r2SCAN+rVV10 gives the C16H12MnN2O4 (010) surface (P-1) (terminated by half a layer of H, with half a layer of H and C beneath) an on-site magnetic moment μ of the outermost Mn atoms of 4.13 μ_B.
HSE06 predicts that the (100) surface of Zn2SnO4 (P4122) (ending in half a plane of Zn2O4 over ZnSn, from the bulk band edges) has an ionisation energy of 7.1 eV. Experiment gives Zn2SnO4 (Fd-3m) an ionisation energy of 7.94 eV.
r2SCAN with HSE06 band edges predicts that scheelite-type ZnSrF4 (remark: only lower bounds) has a Fermi-level limit for hole doping measured upward from the top of the valence band of 0.31 eV and an n-type Fermi-level limit below the conduction band edge of 1.63 eV.
r²SCAN predicts that the (0001) surface of Ni2Pt7 (P-31m) (ending in 3 Pt over Ni2Pt) has an on-site magnetic moment μ of the outermost Ni atoms of 1.29 μ_B.
HSE06 predicts that Ge incorporated on the As sublattice in Ca4As3 (Pbam) (site 4f at 0 0.5 0.12) (remark: further charges may be stable) has an E(0/-) - E_VBM of 0.07 eV and an E_CBM - E(0/-) of 1.05 eV.
PBE0 gives Al on Sn's site next to In on Sn's site in rutile SnO2 (P42/mnm) (remark: Al_Sn–In_Sn(+2) can rearrange into a lower defect; the host may rearrange around Al_Sn–In_Sn(+2)) a binding energy E_b (positive means attraction) for Al_Sn (q = +1) + In_Sn (q = +1) → (Al_Sn-In_Sn) (q = +2) of 0.84 eV.
HSE06 predicts that the Cd2Mg2TeSe3 (101) surface (C2) (Mg-terminated, with Cd2TeSe3 beneath, from the bulk band edges) has an ionisation energy of 6.4 eV.
HSE06 gives Cl incorporated on the O sublattice in monoclinic hafnium molybdate (C2/c) (site 8f at 0.13 0.46 0.66) (remark: further charges may be stable) an E(+/0) - E_VBM of 2.73 eV and an E_CBM - E(+/0) of 1.64 eV.
r²SCAN gives the Mg2Ge3O8 (111) surface (C2/m) (O-terminated, with GeO beneath) a change in distance of the outermost O atoms from the slab midplane on relaxation of -0.05 Å.
r2SCAN with HSE06 band edges gives a N-site vacancy in WYN3 (C2/c) (site 8f at 0.13 0.24 0.15) (remark: further charges may be stable) a PL band width W(300 K) for electron capture by the +2 state of 0.41 eV.
HSE06 gives Ni incorporated on the Sc sublattice in GaSc3O6 (R-3) an E(3+/+) - E_VBM of 0.44 eV, an E_CBM - E(3+/+) of 5.82 eV, an E(+/0) - E_VBM of 0.89 eV, an E_CBM - E(+/0) of 5.38 eV, an E(0/-) - E_VBM of 1.44 eV and an E_CBM - E(0/-) of 4.82 eV.
RPA+ on r2SCAN's orbitals gives Li diffusing interstitially in MgO (magnesium oxide) (singly positive) (remark: this method missed its lab check) a barrier to long-range migration in 3D of 1.46 eV.
HSE06 gives Al on Zr's site next to C on O's site in monoclinic ZrO2 (P21/c) (remark: shallow levels aren't counted) a most negative stable charge state of -3 e.
HSE06 gives C on N's site next to interstitial H in wurtzite AlN (P63mc) (remark: C_N–H_i(+4) may not be converged) a binding energy E_b (positive means attraction) for C_N (q = +3) + H_i (q = +1) → (C_N-H_i) (q = +4) of 0.27 eV.
r²SCAN gives the CaGe (110) surface (Cmcm) (Ca-terminated, with Ge beneath) a change in distance of the outermost Ca atoms from the slab midplane on relaxation of -0.18 Å.
r2SCAN+rVV10 gives chalcopyrite cadmium tin phosphide a minimum tin–phosphorus bond distance d_min of 2.52 Å and a minimum cadmium–phosphorus bond distance d_min of 2.56 Å.
HSE06 gives Cr incorporated on the Sc sublattice in Al7ScN8 (Cm) a no-phonon line energy for hole trapping by the defect in charge state 0 of 2.84 eV, a lattice relaxation energy for hole capture by the 0 charge state of 0.84 eV, a mean phonon energy of the q → q + 1 hole-capture transition with q = 0 of 84 meV, a lower-bound Huang-Rhys factor for capture of a hole by the defect with charge 0 of 10.0, a classical hole capture barrier (q = 0) of 1.17 eV and a luminescence peak if a centre of charge 0 captures a hole radiatively of 1.99 eV.
r2SCAN+rVV10 gives Cr and Ti on each other's sites in LiCr2TiSe6 (P-3m1) (charge: 0) a close anti-site pair energy of 0.02 eV.
r²SCAN predicts that a neutral O-site vacancy in Al7GaO12 (R-3) (site 18f at 0.01 0.83 0.08, O-rich) has a formation energy before geometry optimization of 6.85 eV and a ΔM_tot of 0.0 μ_B.
r²SCAN predicts that the (100) surface of TiCu2 (Cmcm) (ending in Cu over Ti) has a surface energy of 2.3 J/m^2.
r²SCAN predicts that the (100) surface of Zn3P2S8 (P-4n2) (ending in half a plane of P2S4 over 2 S) has an energy of occupied surface states above the valence band maximum of 0.59 eV, a lowest empty surface level below the bottom of the conduction band of 0.79 eV and a half the trace of the surface stress tensor (tensile positive) of 0.4 N/m.
r2SCAN+U+rVV10 gives a neutral C vacancy in C3H9F6N3O2V2 (P2221) (site 2c at 0 0.2 0.25, C-rich) a formation enthalpy of 1.3 eV.
DD-RSH-CAM predicts that interstitial Sn in MgSnO3 (R3c) has an E(4+/3+) - E_VBM of 4.60 eV and an E_CBM - E(4+/3+) of 0.96 eV.
r²SCAN predicts that a random alloy of Cu2CdSi0.875Ge0.125S4 (Pmn21) has an average Si–S bond length of 2.15 Å and an average Ge–S bond length of 2.24 Å.